Computed values

formula, system, method, remark, 0 K thermochemical threshold energy [eV]
gas-phase electron-impact dissociative ionization e + GeFI2 → GeI2⁺ + F + 2e, -, r²SCAN-D4//ωB97X-D3(BJ), not checked against measurements, 12.41
the gas-phase dissociative electron attachment e⁻ + HNCO → HNC + O⁻, parent molecule: isocyanic acid, B2GP-PLYP-D3(BJ)//ωB97X-D3(BJ), not checked against measurements, 4.40